Simulation summary

Formula	Space group	Case	Functional	λe-ph
Sc2ZnS	R-3m	spin-orbit: if heavy	linear response in r²SCAN	0.45
Nd3Lu	Pm-3m	-	linear response in r²SCAN	0.89
Ta2Mo	I4/mmm	-	linear response in r²SCAN	0.71
V4SiC2	Cmcm	-	linear response in r²SCAN	0.37
Hf3BN2	Cmcm	-	linear response in r²SCAN	0.55
Sc4P3S	Cmmm	-	linear response in r²SCAN	0.18
PrSi	Pnma	-	linear response in PBEsol	0.39
Ti5O	C2/c	-	linear response in r²SCAN	0.46